First-principles data

According to DFT (r2SCAN), Li12As2BiP [Imm2, no. 44] (uniaxial strain ∥ [010]: -1.2%) has a maximum first-shell bond length around bismuth of 2.936 Å and an avg. transverse strain εT of 0.026 %.

At the DFT (LDA) level, VPtAl [P63/mmc] (on the lattice of MnPtAl) shows a total magnetic moment per atom of 0.00 μB per atom.

At the DFT (PBEsol) level, SrTa2P2O11 [Cm] shows a volume of 13.8 A^3/atom.

At the AM05 level, Mn2CoPb3 [Cmmm, no. 65] shows a N(E) within ~0.2 eV of EF of 1.007 states/eV per atom, a spin polarization near EF of -21.30 % and a maximum local spin moment of 2.787 μB.